Relaxed structures from a DFT study of these cases:
- a 2-atom Re cluster on monolayer 1T-HfS2
- a single Re adatom on monolayer 1T-HfS2
- a 3-atom Re cluster on monolayer 1T-HfS2
- a 4-atom Re cluster on monolayer 1T-HfS2
- a 5-atom Re cluster on monolayer 1T-HfS2
- a 6-atom Re cluster on monolayer 1T-HfS2

They can include metastable forms and reference structures, such as a clean host or a free molecule. Learned potentials proposed many of the starting structures, and made any amorphous part.

A slab (Hf16ReS32, net moment 1 μB), relaxed in r2SCAN+rVV10:
49
Lattice="14.534 0 0 7.267 12.5868 0 0 0 21.4" pbc="T T F"
S 14.544 2.103 1.888
S 3.613 2.116 2.008
S 7.267 2.108 1.998
S 10.925 2.101 2.009
S 5.457 5.248 2.015
S 9.083 5.245 2.013
S 12.723 5.223 2
S 16.356 5.218 2.008
S 7.267 8.391 2.014
S 10.894 8.387 2.001
S 14.531 8.386 1.971
S 18.177 8.386 1.998
S 12.711 11.538 1.971
S 16.338 11.53 1.967
S 9.068 11.554 2.001
S 19.999 11.558 2.009
Hf 7.255 0.012 3.428
Hf 14.536 0.081 3.447
Hf 5.439 3.147 3.438
Hf 9.101 3.144 3.44
Hf 12.788 3.108 3.447
Hf 3.628 6.284 3.438
Hf 10.911 6.279 3.436
Hf 14.535 6.303 3.366
Hf 12.705 9.433 3.432
Hf 16.356 9.424 3.428
Hf 9.077 9.456 3.435
Hf 19.991 9.456 3.44
Hf 10.909 12.583 3.366
Hf 18.127 12.564 3.36
Hf 16.299 3.117 3.485
Hf 7.269 6.295 3.469
S 14.53 10.487 4.849
S 5.455 1.038 4.86
S 9.077 1.035 4.856
S 3.619 4.187 4.889
S 7.271 4.185 4.88
S 10.93 4.181 4.875
S 12.734 7.342 4.859
S 5.444 7.351 4.88
S 9.099 7.351 4.877
S 16.344 7.352 4.86
S 7.269 10.522 4.875
S 10.909 10.503 4.859
S 18.152 10.49 4.856
S 1.928 0.999 4.982
S 12.569 0.963 5.015
S 14.546 4.317 4.982
Re 14.505 2.081 5.464

A slab (Hf16ReS32, net moment 1 μB), relaxed in PBEsol:
49
Lattice="14.3895 0 0 7.1948 12.4617 0 0 0 21.1873" pbc="T T F"
S 14.388 2.077 1.841
S 14.389 8.308 1.933
S 12.591 11.422 1.932
S 16.185 11.421 1.931
S 3.58 2.086 1.957
S 7.194 2.083 1.958
S 10.812 2.087 1.959
S 5.401 5.195 1.972
S 8.989 5.195 1.971
S 12.593 5.17 1.96
S 16.187 5.173 1.958
S 7.194 8.303 1.971
S 10.787 8.305 1.957
S 17.992 8.304 1.958
S 8.975 11.437 1.959
S 19.804 11.436 1.959
Hf 14.389 6.25 3.343
Hf 10.808 12.452 3.342
Hf 17.968 12.451 3.338
Hf 7.193 0.011 3.4
Hf 14.39 0.069 3.416
Hf 5.382 3.114 3.402
Hf 9.009 3.113 3.402
Hf 12.65 3.081 3.417
Hf 16.132 3.083 3.408
Hf 7.195 6.231 3.437
Hf 10.802 6.219 3.401
Hf 17.978 6.22 3.402
Hf 12.581 9.341 3.401
Hf 16.197 9.34 3.401
Hf 8.988 9.361 3.401
Hf 19.791 9.362 3.402
S 5.396 1.029 4.84
S 8.994 1.028 4.838
S 3.568 4.137 4.85
S 12.599 7.274 4.84
S 16.181 7.274 4.84
S 10.8 10.39 4.839
S 14.389 10.384 4.831
S 17.979 10.39 4.838
S 7.195 4.139 4.853
S 10.82 4.138 4.851
S 5.383 7.277 4.853
S 9.007 7.277 4.853
S 7.195 10.417 4.851
S 1.913 0.974 4.956
S 12.473 0.971 4.959
S 14.391 4.285 4.956
Re 14.387 2.075 5.439

A slab (Hf16ReS32, net moment 1 μB), relaxed in rev-vdW-DF2:
49
Lattice="14.5171 0 0 7.2586 12.5722 0 0 0 21.3752" pbc="T T F"
S 14.516 2.095 1.872
S 3.608 2.107 1.987
S 7.257 2.104 1.985
S 10.908 2.107 1.985
S 5.448 5.241 2.001
S 9.069 5.241 1.999
S 12.703 5.215 1.986
S 16.332 5.214 1.987
S 7.258 8.376 1.999
S 10.88 8.377 1.984
S 14.517 8.386 1.953
S 18.153 8.376 1.985
S 9.053 11.537 1.986
S 12.706 11.523 1.953
S 16.327 11.522 1.952
S 19.981 11.536 1.985
Hf 7.258 0.013 3.431
Hf 5.43 3.142 3.437
Hf 9.09 3.14 3.433
Hf 16.272 3.108 3.448
Hf 3.622 6.275 3.437
Hf 10.897 6.273 3.433
Hf 14.515 6.31 3.358
Hf 9.066 9.443 3.433
Hf 12.692 9.423 3.428
Hf 16.342 9.422 3.431
Hf 19.967 9.445 3.433
Hf 10.908 12.559 3.358
Hf 18.124 12.559 3.353
Hf 14.517 0.072 3.452
Hf 12.765 3.108 3.451
Hf 7.259 6.286 3.47
S 5.442 1.035 4.871
S 9.075 1.035 4.87
S 3.602 4.175 4.89
S 7.259 4.176 4.89
S 10.915 4.175 4.888
S 5.431 7.342 4.89
S 9.087 7.342 4.889
S 12.713 7.339 4.87
S 16.32 7.339 4.871
S 7.258 10.508 4.888
S 10.898 10.484 4.87
S 14.517 10.477 4.862
S 18.136 10.485 4.87
S 1.935 0.979 4.996
S 12.583 0.979 4.994
S 14.518 4.33 4.996
Re 14.518 2.096 5.477

A slab (Hf16Re2S32, net moment 2 μB), relaxed in r2SCAN+rVV10:
50
Lattice="14.534 0 0 7.267 12.5868 0 0 0 21.4" pbc="T T F"
S 3.646 2.11 1.971
S 7.288 2.13 1.984
S 10.889 2.115 1.992
S 14.53 2.11 1.968
S 5.501 5.247 1.984
S 9.085 5.249 2.038
S 12.698 5.256 2.005
S 16.341 5.266 1.985
S 7.289 8.367 1.977
S 10.886 8.359 1.988
S 18.135 8.417 2.037
S 9.089 11.532 1.965
S 12.741 11.531 1.987
S 19.974 11.542 1.979
S 14.571 8.416 2.059
S 16.348 11.512 2.062
Hf 3.628 0.004 3.394
Hf 10.896 0.045 3.42
Hf 14.53 0.002 3.399
Hf 7.267 0.076 3.39
Hf 1.813 3.139 3.41
Hf 5.443 3.148 3.439
Hf 12.719 3.132 3.433
Hf 3.684 6.253 3.355
Hf 14.49 6.273 3.416
Hf 5.503 9.419 3.367
Hf 12.653 9.408 3.377
Hf 9.07 9.454 3.428
Hf 9.09 3.157 3.487
Hf 7.285 6.286 3.492
Hf 10.885 6.276 3.488
Hf 16.369 9.44 3.535
S 1.813 1.042 4.841
S 9.071 1.035 4.897
S 12.733 1.049 4.865
S 5.429 1.051 4.858
S 3.627 4.187 4.855
S 7.247 4.189 4.907
S 10.91 4.181 4.914
S 14.53 4.176 4.861
S 16.362 7.149 4.933
S 5.411 7.348 4.897
S 9.076 7.362 4.905
S 12.721 7.351 4.888
S 7.269 10.492 4.858
S 10.886 10.494 4.852
S 14.399 10.556 4.904
S 18.332 10.577 4.937
Re 17.141 8.986 6.19
Re 15.426 9.993 7.004

A slab (Hf16Re2S32, net moment 4 μB), relaxed in r2SCAN+rVV10:
50
Lattice="14.534 0 0 7.267 12.5868 0 0 0 21.4" pbc="T T F"
S 10.923 2.081 1.945
S 12.729 5.242 1.927
S 16.363 11.523 1.942
S 12.69 11.571 1.934
S 3.597 2.126 2.022
S 7.241 2.121 1.952
S 14.537 2.093 2.013
S 5.439 5.255 2.026
S 9.106 5.274 2.031
S 10.891 8.358 2.018
S 14.549 8.363 1.971
S 18.189 8.368 2.019
S 9.082 11.546 1.999
S 20.01 11.511 2.001
S 16.326 5.253 2.052
S 7.292 8.365 2.051
Hf 9.093 3.123 3.344
Hf 12.739 9.49 3.307
Hf 3.623 0.034 3.446
Hf 7.284 0.007 3.364
Hf 14.518 0.018 3.45
Hf 7.239 6.242 3.448
Hf 16.347 9.434 3.403
Hf 9.103 9.49 3.413
Hf 18.17 12.582 3.382
Hf 5.432 3.145 3.453
Hf 12.71 3.159 3.454
Hf 16.302 3.17 3.471
Hf 10.99 6.244 3.455
Hf 14.471 6.273 3.494
Hf 18.131 6.291 3.486
Hf 5.457 9.429 3.472
S 9.074 1.026 4.812
S 10.927 10.499 4.848
S 14.539 10.525 4.806
S 1.814 1.036 4.894
S 5.472 1.035 4.852
S 12.698 1.04 4.877
S 10.796 4.005 4.919
S 3.634 4.19 4.905
S 7.273 4.163 4.866
S 5.461 7.329 4.905
S 16.33 7.363 4.899
S 7.287 10.487 4.886
S 18.155 10.498 4.854
S 14.544 4.165 4.984
S 9.096 7.355 4.965
S 12.818 7.598 4.966
Re 12.519 5.367 5.555
Re 10.896 6.893 6.611

A slab (Hf16Re2S32, net moment 2 μB), relaxed in r2SCAN+rVV10:
50
Lattice="14.534 0 0 7.267 12.5868 0 0 0 21.4" pbc="T T F"
S 3.637 2.129 1.993
S 10.895 2.134 1.993
S 14.534 2.109 1.985
S 5.426 5.224 1.996
S 9.112 5.222 1.992
S 12.726 5.249 2.01
S 16.345 5.248 2.011
S 7.266 8.374 1.966
S 10.911 8.386 1.985
S 14.534 8.384 2.011
S 18.158 8.386 1.987
S 9.098 11.546 1.964
S 12.746 11.525 1.993
S 16.32 11.527 1.995
S 19.969 11.546 1.966
S 7.269 2.099 2.125
Hf 3.645 0.007 3.373
Hf 10.888 0.008 3.374
Hf 14.534 0.005 3.41
Hf 12.72 3.141 3.431
Hf 16.345 3.14 3.431
Hf 3.637 6.3 3.433
Hf 7.269 6.278 3.374
Hf 10.898 6.3 3.43
Hf 9.088 9.438 3.41
Hf 12.709 9.44 3.432
Hf 16.358 9.439 3.432
Hf 19.98 9.438 3.41
Hf 5.414 3.166 3.514
Hf 9.118 3.166 3.515
Hf 14.534 6.294 3.456
Hf 14.533 12.546 3.513
S 1.811 1.033 4.849
S 12.723 1.034 4.848
S 5.462 7.354 4.847
S 9.074 7.355 4.848
S 7.267 10.489 4.837
S 10.884 10.492 4.849
S 18.183 10.494 4.847
S 5.369 1.002 4.92
S 9.162 1.001 4.917
S 3.608 4.21 4.915
S 10.927 4.211 4.915
S 14.534 4.186 4.881
S 7.264 4.287 4.918
S 12.709 7.347 4.881
S 16.36 7.348 4.882
S 14.534 10.459 4.915
Re 7.266 2.097 5.728
Re 7.27 2.099 7.923

A slab (Hf16Re2S32), relaxed in r2SCAN+rVV10:
50
Lattice="14.534 0 0 7.267 12.5868 0 0 0 21.4" pbc="T T F"
S 12.884 5.231 1.703
S 10.919 8.608 1.808
S 7.03 2.013 1.857
S 10.927 2.057 1.886
S 14.594 8.403 1.917
S 16.346 11.522 1.949
S 12.66 11.575 1.941
S 14.507 2.158 2.049
S 16.412 5.242 2.005
S 7.252 8.354 2.014
S 18.212 8.367 2.015
S 20.011 11.525 1.999
S 9.048 11.581 2.005
S 3.583 2.138 2.068
S 5.455 5.235 2.05
S 9.168 5.219 2.193
Hf 8.951 2.858 3.09
Hf 11.214 6.451 3.086
Hf 12.747 9.45 3.313
Hf 12.596 3.331 3.391
Hf 14.567 6.287 3.392
Hf 16.372 9.428 3.374
Hf 9.106 9.45 3.356
Hf 14.472 12.496 3.38
Hf 18.187 12.564 3.394
Hf 3.588 0.018 3.469
Hf 14.493 0.064 3.471
Hf 5.429 3.148 3.504
Hf 16.289 3.177 3.471
Hf 3.636 6.292 3.479
Hf 7.247 6.272 3.503
Hf 5.482 9.44 3.465
Re 9.773 4.911 4.701
S 9.054 1.051 4.761
S 12.643 1.137 4.826
S 9.229 7.266 4.778
S 12.797 7.429 4.818
S 10.912 10.46 4.825
S 14.542 10.483 4.826
S 5.453 1.009 4.879
S 1.788 1.059 4.917
S 7.358 4.103 4.863
S 3.613 4.202 4.928
S 14.459 4.239 4.94
S 5.47 7.347 4.933
S 16.331 7.356 4.873
S 7.309 10.486 4.86
S 18.161 10.502 4.851
Re 12.267 5.193 5.317
S 10.717 3.996 6.504

A slab (Hf16Re2S32), relaxed in PBEsol:
50
Lattice="14.3895 0 0 7.1948 12.4617 0 0 0 21.1873" pbc="T T F"
S 10.786 8.364 1.735
S 8.89 5.133 1.774
S 12.725 5.193 1.832
S 7.123 2.083 1.899
S 10.804 2.092 1.898
S 5.343 5.135 1.917
S 7.164 8.287 1.864
S 17.969 8.291 1.919
S 16.186 11.402 1.897
S 19.821 11.438 1.944
S 14.365 8.23 2.019
S 12.503 11.413 1.984
S 8.995 11.47 1.993
S 3.51 2.054 2.062
S 14.396 2.089 2.05
S 16.064 5.176 2.122
Hf 10.81 6.204 3.052
Hf 8.998 9.313 3.211
Hf 7.195 0 3.318
Hf 10.789 0.017 3.331
Hf 8.963 3.113 3.287
Hf 7.156 6.181 3.276
Hf 5.367 3.104 3.431
Hf 12.554 3.204 3.37
Hf 17.936 6.217 3.382
Hf 5.396 9.33 3.367
Hf 12.642 9.33 3.37
Hf 16.215 9.346 3.393
Hf 3.579 0.007 3.49
Hf 14.349 0.003 3.485
Hf 16.142 3.142 3.534
Hf 14.246 6.31 3.658
S 8.976 1.044 4.757
S 12.525 1.068 4.838
S 10.646 4.097 4.845
S 7.188 4.158 4.792
S 8.957 7.219 4.773
S 5.432 7.25 4.776
S 7.227 10.304 4.793
S 14.418 10.449 4.798
S 18.002 10.404 4.804
S 1.775 0.993 4.947
S 5.42 1.014 4.862
S 3.609 4.168 4.902
S 16.322 7.319 4.886
S 10.764 10.218 4.898
S 14.288 4.107 5.039
Re 11.225 7.682 5.174
Re 12.286 5.647 5.428
S 13.496 7.674 5.769

A slab (Hf16Re2S32), relaxed in rev-vdW-DF2:
50
Lattice="14.5171 0 0 7.2586 12.5722 0 0 0 21.3752" pbc="T T F"
S 8.986 5.19 1.83
S 10.925 8.446 1.839
S 7.191 2.095 1.934
S 10.878 2.1 1.897
S 5.403 5.181 1.938
S 12.797 5.246 1.851
S 7.244 8.366 1.889
S 18.11 8.373 1.931
S 16.311 11.493 1.926
S 19.984 11.537 1.944
S 14.541 2.095 2.019
S 9.081 11.558 2.008
S 3.565 2.062 2.073
S 16.228 5.215 2.108
S 14.439 8.326 2.083
S 12.629 11.459 2.085
Hf 10.897 6.277 3.155
Hf 9.032 3.139 3.315
Hf 12.685 3.183 3.302
Hf 7.227 6.248 3.313
Hf 9.09 9.4 3.265
Hf 10.877 0.005 3.358
Hf 18.112 6.279 3.382
Hf 5.442 9.417 3.367
Hf 16.345 9.43 3.431
Hf 14.503 12.554 3.368
Hf 5.421 3.129 3.463
Hf 16.312 3.155 3.527
Hf 10.883 12.56 3.519
Hf 21.744 12.558 3.487
Hf 14.43 6.351 3.64
Hf 12.738 9.353 3.595
S 9.069 1.061 4.79
S 12.646 1.077 4.83
S 7.26 4.193 4.83
S 5.46 7.324 4.794
S 8.97 7.311 4.85
S 7.261 10.414 4.821
S 18.167 10.491 4.829
S 5.46 1.035 4.908
S 10.801 4.109 4.862
S 3.63 4.206 4.916
S 16.463 7.361 4.908
S 14.599 10.576 4.895
S 1.776 1.018 4.954
S 14.398 4.139 5.013
S 10.793 10.376 4.985
Re 12.37 5.794 5.415
Re 11.235 7.789 5.35
S 13.587 7.831 5.762

A slab (Hf16Re2S32, net moment 2 μB), relaxed in PBEsol:
50
Lattice="14.3895 0 0 7.1948 12.4617 0 0 0 21.1873" pbc="T T F"
S 14.39 2.092 1.94
S 7.195 8.29 1.914
S 10.806 8.3 1.94
S 17.973 8.3 1.94
S 9.009 11.432 1.914
S 19.77 11.432 1.914
S 3.605 2.113 1.953
S 10.785 2.113 1.952
S 5.369 5.168 1.953
S 9.021 5.168 1.952
S 12.597 5.196 1.967
S 16.182 5.196 1.968
S 14.389 8.301 1.968
S 12.626 11.412 1.953
S 16.153 11.412 1.953
S 7.195 2.077 2.104
Hf 3.606 0.005 3.338
Hf 10.783 0.005 3.339
Hf 7.195 6.22 3.339
Hf 14.39 0.005 3.367
Hf 12.595 3.109 3.399
Hf 16.182 3.109 3.399
Hf 10.789 6.239 3.399
Hf 14.389 6.231 3.421
Hf 17.99 6.239 3.4
Hf 8.998 9.344 3.368
Hf 12.582 9.345 3.4
Hf 16.196 9.345 3.399
Hf 19.781 9.344 3.367
Hf 5.355 3.139 3.486
Hf 9.034 3.139 3.486
Hf 14.39 12.415 3.486
S 1.791 1.019 4.821
S 12.599 1.019 4.821
S 5.409 7.286 4.821
S 8.98 7.286 4.821
S 7.195 10.385 4.802
S 10.771 10.388 4.821
S 18.008 10.388 4.821
S 5.31 0.989 4.897
S 9.079 0.989 4.897
S 14.39 4.145 4.857
S 3.566 4.172 4.893
S 10.824 4.172 4.893
S 7.195 4.253 4.897
S 12.583 7.274 4.857
S 16.196 7.274 4.857
S 14.39 10.348 4.893
Re 7.195 2.077 5.714
Re 7.195 2.077 7.887

A slab (Hf16Re2S32, net moment 2 μB), relaxed in rev-vdW-DF2:
50
Lattice="14.5171 0 0 7.2586 12.5722 0 0 0 21.3752" pbc="T T F"
S 7.259 8.368 1.941
S 9.085 11.531 1.941
S 19.949 11.531 1.941
S 3.635 2.132 1.976
S 10.883 2.132 1.976
S 14.517 2.11 1.968
S 5.415 5.215 1.976
S 9.102 5.215 1.976
S 12.709 5.242 1.996
S 16.325 5.242 1.996
S 10.901 8.374 1.968
S 14.517 8.374 1.996
S 18.134 8.374 1.968
S 12.737 11.511 1.976
S 16.297 11.511 1.976
S 7.259 2.095 2.129
Hf 3.636 0.004 3.36
Hf 10.881 0.004 3.36
Hf 14.517 0.006 3.402
Hf 12.707 3.136 3.431
Hf 16.326 3.137 3.431
Hf 3.633 6.294 3.431
Hf 7.259 6.278 3.36
Hf 10.885 6.294 3.43
Hf 9.078 9.426 3.403
Hf 12.694 9.428 3.431
Hf 16.34 9.427 3.431
Hf 19.956 9.426 3.402
Hf 5.402 3.167 3.515
Hf 9.114 3.167 3.515
Hf 14.517 6.286 3.455
Hf 14.517 12.524 3.515
S 7.259 10.477 4.839
S 1.809 1.028 4.856
S 5.356 0.997 4.926
S 9.161 0.997 4.926
S 12.708 1.028 4.855
S 3.6 4.208 4.928
S 10.917 4.208 4.928
S 14.517 4.181 4.893
S 7.258 4.293 4.926
S 5.459 7.348 4.855
S 9.059 7.348 4.855
S 12.694 7.339 4.893
S 16.34 7.339 4.893
S 14.517 10.443 4.928
S 10.868 10.482 4.856
S 18.166 10.482 4.855
Re 7.258 2.095 5.758
Re 7.259 2.095 7.94

A slab (Hf16Re3S32, net moment 1 μB), relaxed in r2SCAN+rVV10:
51
Lattice="14.534 0 0 7.267 12.5868 0 0 0 21.4" pbc="T T F"
S 18.056 8.303 1.801
S 14.471 8.354 1.906
S 12.702 11.572 1.935
S 16.369 11.578 1.899
S 3.644 2.096 1.984
S 7.306 2.139 1.972
S 10.934 2.124 2.029
S 5.479 5.25 1.956
S 12.71 5.202 2.021
S 16.313 5.197 1.961
S 9.095 5.274 2.047
S 20.091 11.615 2.041
S 7.368 8.417 2.058
S 10.787 8.444 2.134
S 9.025 11.559 2.135
S 14.551 1.987 2.165
Hf 19.852 9.379 3.089
Hf 12.736 9.451 3.324
Hf 16.306 9.455 3.29
Hf 3.653 0.008 3.424
Hf 7.29 0.017 3.355
Hf 1.826 3.139 3.427
Hf 5.468 3.143 3.407
Hf 7.221 6.305 3.426
Hf 10.946 6.274 3.421
Hf 14.536 6.273 3.433
Hf 18.142 6.253 3.376
Hf 18.205 12.562 3.392
Hf 9.108 3.145 3.479
Hf 12.751 3.097 3.516
Hf 9.062 9.563 3.713
Hf 7.417 12.549 3.825
S 18.101 10.42 4.721
S 9.082 1.016 4.842
S 5.5 1.058 4.847
S 3.67 4.231 4.844
S 5.378 7.367 4.767
S 16.352 7.372 4.783
S 14.574 10.491 4.772
S 7.25 4.195 4.868
S 10.906 4.2 4.914
S 14.558 4.23 4.904
S 12.739 7.367 4.865
S 6.761 10.346 4.857
S 12.656 1.036 4.983
S 9.085 7.213 5.021
S 11.206 10.563 4.998
S 1.985 1.252 5.054
Re 9.365 11.691 5.957
Re 9.667 9.126 6.327
Re 7.809 10.205 6.93

A slab (Hf16Re3S32, net moment 1 μB), relaxed in r2SCAN+rVV10:
51
Lattice="14.534 0 0 7.267 12.5868 0 0 0 21.4" pbc="T T F"
S 16.349 11.723 1.755
S 3.65 2.069 1.926
S 14.518 2.068 1.925
S 12.699 11.491 1.927
S 20.003 11.49 1.924
S 7.269 2.18 1.953
S 10.896 2.181 1.951
S 16.351 5.242 2.025
S 14.496 8.313 2.033
S 18.207 8.315 2.03
S 9.085 11.44 1.966
S 5.414 5.284 2.143
S 9.084 5.268 2.098
S 12.752 5.284 2.142
S 7.253 8.326 2.101
S 10.915 8.326 2.101
Hf 16.351 9.644 3.03
Hf 7.231 0.062 3.319
Hf 10.936 0.062 3.314
Hf 1.816 3.139 3.321
Hf 5.428 3.133 3.404
Hf 12.739 3.132 3.402
Hf 12.74 9.474 3.429
Hf 19.96 9.472 3.428
Hf 7.292 12.563 3.364
Hf 10.875 12.564 3.366
Hf 9.084 3.15 3.483
Hf 7.257 6.247 3.55
Hf 10.91 6.247 3.55
Hf 9.083 9.403 3.518
Hf 14.644 6.242 3.632
Hf 18.058 6.245 3.633
S 14.588 10.573 4.73
S 18.114 10.575 4.728
S 1.816 0.977 4.801
S 5.453 0.995 4.804
S 9.085 1.006 4.796
S 12.714 0.994 4.802
S 7.242 4.129 4.934
S 10.925 4.129 4.933
S 16.354 8.01 4.881
S 7.247 10.509 4.875
S 10.921 10.509 4.876
S 3.612 3.896 4.96
S 14.554 3.894 4.958
S 9.084 7.334 4.975
S 5.534 7.386 5.093
S 12.634 7.386 5.096
Re 16.348 5.378 5.92
Re 14.779 7.099 6.101
Re 17.926 7.098 6.102

A slab (Hf16Re3S32, net moment 3 μB), relaxed in r2SCAN+rVV10:
51
Lattice="14.534 0 0 7.267 12.5868 0 0 0 21.4" pbc="T T F"
S 14.437 8.443 1.848
S 18.264 8.443 1.849
S 16.352 5.145 1.922
S 16.351 11.669 1.859
S 3.623 2.061 2.041
S 7.295 2.134 1.983
S 10.871 2.133 1.982
S 14.545 2.061 2.041
S 5.537 5.247 1.963
S 12.63 5.247 1.961
S 12.683 11.532 2.019
S 20.019 11.532 2.019
S 9.083 5.274 2.101
S 7.279 8.366 2.138
S 10.889 8.366 2.137
S 9.084 11.494 2.107
Hf 16.351 9.51 3.125
Hf 14.551 6.301 3.182
Hf 18.151 6.303 3.185
Hf 7.267 0.011 3.406
Hf 10.9 0.011 3.406
Hf 5.487 3.145 3.399
Hf 12.679 3.145 3.395
Hf 1.818 3.078 3.455
Hf 9.082 3.139 3.488
Hf 7.265 6.269 3.549
Hf 10.898 6.268 3.548
Hf 12.744 9.471 3.47
Hf 19.959 9.471 3.469
Hf 7.258 12.569 3.52
Hf 10.91 12.569 3.519
Hf 9.084 9.428 3.584
S 16.35 7.63 4.681
S 14.608 10.5 4.787
S 18.094 10.499 4.787
S 9.084 1.028 4.871
S 1.817 1.055 4.949
S 5.488 1.052 4.878
S 12.68 1.052 4.877
S 3.709 4.149 4.891
S 7.248 4.164 4.935
S 10.92 4.164 4.934
S 14.46 4.151 4.888
S 5.267 7.274 4.944
S 12.901 7.274 4.945
S 9.083 7.305 5.005
S 7.217 10.475 4.969
S 10.952 10.475 4.969
Re 15.046 6.132 5.965
Re 17.654 6.13 5.966
Re 16.35 5.742 7.769

A slab (Hf16Re3S32, net moment 1 μB), relaxed in r2SCAN+rVV10:
51
Lattice="14.534 0 0 7.267 12.5868 0 0 0 21.4" pbc="T T F"
S 12.418 11.366 1.447
S 16.617 11.327 1.596
S 3.687 2.144 1.911
S 10.848 2.101 1.938
S 14.536 2.069 1.935
S 12.716 5.263 1.927
S 14.566 8.479 1.949
S 16.38 5.279 1.954
S 10.797 8.417 2.015
S 9.04 11.468 2.043
S 5.487 5.325 2.083
S 9.026 5.313 2.053
S 18.235 8.435 2.125
S 19.971 11.477 2.111
S 7.252 2.149 2.17
S 7.246 8.399 2.207
Hf 14.493 12.231 2.502
Hf 11.007 12.582 3.208
Hf 12.711 9.434 3.29
Hf 10.73 0.013 3.363
Hf 12.748 3.131 3.361
Hf 16.329 3.136 3.37
Hf 5.334 3.248 3.428
Hf 9.221 3.227 3.423
Hf 10.925 6.31 3.394
Hf 14.542 6.301 3.368
Hf 14.517 0.002 3.473
Hf 18.136 6.343 3.475
Hf 16.308 9.507 3.451
Hf 7.27 6.319 3.618
Hf 9.094 9.472 3.566
Hf 19.945 9.49 3.631
Re 7.334 1.428 4.548
S 1.876 1.053 4.758
S 12.699 1.084 4.806
S 14.533 4.203 4.797
S 12.726 7.35 4.785
S 3.547 4.211 4.877
S 11.002 4.252 4.852
S 16.316 7.306 4.857
S 11.079 10.596 4.875
Re 13.321 11.754 4.86
S 7.275 4.011 4.959
S 5.423 7.318 5.016
S 9.142 7.333 4.968
S 7.296 10.543 5.004
S 18.055 10.583 5.009
Re 15.854 11.8 5.044
S 5.05 1.265 5.215
S 9.565 1.355 5.347
S 14.575 9.863 5.473

A slab (Hf16Re3S32), relaxed in PBEsol:
51
Lattice="14.3895 0 0 7.1948 12.4617 0 0 0 21.1873" pbc="T T F"
S 16.189 5.034 1.446
S 5.533 5.098 1.793
S 12.453 5.096 1.793
S 14.347 8.406 1.756
S 18.031 8.407 1.757
S 3.65 2.024 1.926
S 14.337 2.024 1.927
S 7.21 2.033 1.999
S 10.778 2.032 2
S 8.993 5.151 1.952
S 7.199 8.328 1.975
S 10.788 8.327 1.975
S 8.993 11.421 2.016
S 12.588 11.411 1.997
S 16.188 11.36 2.017
S 19.789 11.41 1.998
Hf 14.444 6.194 2.829
Hf 17.933 6.195 2.83
Hf 1.799 3.086 3.201
Hf 7.207 6.234 3.343
Hf 10.777 6.231 3.343
Hf 5.417 3.106 3.38
Hf 12.57 3.106 3.38
Hf 16.188 9.103 3.442
Hf 8.993 9.338 3.431
Hf 12.673 9.282 3.434
Hf 19.703 9.281 3.441
Hf 14.414 12.385 3.423
Hf 17.964 12.384 3.424
Hf 8.993 3.072 3.473
Hf 7.17 12.421 3.458
Hf 10.816 12.422 3.459
S 3.508 4.35 4.678
S 14.481 4.351 4.679
S 1.799 1.155 4.799
S 7.171 4.161 4.844
S 10.816 4.162 4.845
S 5.305 7.143 4.785
S 12.681 7.147 4.786
S 8.993 7.232 4.842
S 8.993 1.006 4.892
S 5.398 1.067 4.861
S 12.588 1.067 4.862
Re 16.185 6.241 4.862
S 7.162 10.348 4.884
S 10.825 10.348 4.882
S 14.407 10.372 4.94
S 17.965 10.371 4.941
Re 14.719 8.042 5.481
Re 17.664 8.047 5.482
S 16.192 8.321 7.205

A slab (Hf16Re3S32, net moment 1.2 μB), relaxed in PBEsol:
51
Lattice="14.3895 0 0 7.1948 12.4617 0 0 0 21.1873" pbc="T T F"
S 14.319 8.351 1.802
S 18.058 8.351 1.802
S 16.188 11.587 1.789
S 7.238 2.119 1.945
S 10.749 2.119 1.945
S 16.188 5.087 1.893
S 5.51 5.176 1.924
S 12.477 5.177 1.924
S 3.582 2.045 1.995
S 14.405 2.045 1.995
S 8.993 11.375 2.033
S 12.559 11.417 1.959
S 19.817 11.417 1.959
S 8.993 5.218 2.068
S 7.207 8.268 2.09
S 10.78 8.268 2.089
Hf 3.626 6.228 3.092
Hf 14.361 6.228 3.092
Hf 16.188 9.506 3.056
Hf 7.174 0.037 3.374
Hf 10.813 0.036 3.374
Hf 1.799 3.031 3.438
Hf 5.437 3.092 3.374
Hf 12.55 3.092 3.374
Hf 12.599 9.384 3.416
Hf 19.777 9.384 3.416
Hf 8.994 3.107 3.499
Hf 7.222 6.203 3.544
Hf 10.765 6.203 3.544
Hf 8.993 9.339 3.533
Hf 7.195 12.437 3.465
Hf 10.792 12.437 3.465
S 14.476 10.385 4.741
S 17.9 10.385 4.741
S 16.188 7.638 4.759
S 1.799 1.026 4.925
S 5.427 1.023 4.866
S 8.993 1.002 4.854
S 12.56 1.023 4.866
S 3.691 4.099 4.872
S 7.167 4.121 4.936
S 10.82 4.121 4.935
S 14.296 4.099 4.872
S 5.186 7.209 4.917
S 12.801 7.208 4.917
S 7.139 10.367 4.935
S 10.848 10.366 4.935
S 8.994 7.243 5.004
Re 14.854 6.109 5.864
Re 17.523 6.109 5.864
Re 16.188 5.785 7.649
